{"compound": "HfW2MoN4", "space_group": "Pm", "method": "PET-OMat-S (machine-learned potential)", "transverse wave speed c_T in a polycrystalline solid [km/s]": 3.610, "elastic Debye temperature θ_D [K]": 544.0}
{"compound": "monoclinic ScInCd2Al2O8", "space_group": "Pm, no. 6", "method": "MACE-MPA-0 (machine-learned potential)", "transverse wave speed c_T in a polycrystalline solid [km/s]": 2.768, "elastic Debye temperature θ_D [K]": 401.2}